Computed values

PET-OMat-S (machine-learned potential) gives tetragonal IrRhNiAl₃ in P4mm, no. 99 a lowest ω_opt(Γ) (< 0 if imaginary) of 99.31 cm-1.
PBE+D3(BJ) gives neutral V(In) in tetragonal InGaAl₂N₄ in P4̄2m, no. 111 (32-atom cell) a total spin moment per cell of 3 Bohr magnetons and a largest local magnetic moment (spin contribution) of 0.464 Bohr magnetons.
DFT (r2SCAN) gives Ag2NiSn in P4/nmm a density of states within about 0.4 eV of the Fermi energy of 0.420 states/eV per atom.
DFT (r2SCAN) gives tetragonal Zn₂SeTe in P4̄m2, no. 115 a volume per atom of 25.6 Å³ per atom.